{"formula": "SnZnSSe", "case": "sheet", "xc": "PBEsol", "remark": "doubtful", "valence band maximum below the vacuum level [eV]": 5.54}